Calculated properties

- Co segregant at the coincidence interface between Ir(111) and β-Si3N4(0001), one solute atom per 1.60 nm², with Si3N4 strained 3.2% and 3.2% to fit a 25:3 surface-cell match at 30° rotation: r2SCAN (remark: not checked against measurements; an idealized interface, with no sites tried inside the Si3N4; the fracture surfaces are metastable) free-surface segregation energy from a substitutional site in bulk Ir (negative if bound) (solute on the Ir fracture surface) -0.33 eV
- P at the coincidence interface of Ir(111) with N-terminated WC-type TaN(0001), one solute atom per 1.02 nm², matched at 16:13 surface cells, rotated by 13.9°, TaN strained by 2.7% and 2.7%: r2SCAN (remark: not checked against measurements; an idealized interface, with no sites tried inside the TaN; the fracture surfaces are metastable) free-surface segregation energy from a substitutional site in bulk Ir (negative if bound) (solute on the TaN fracture surface) -2.35 eV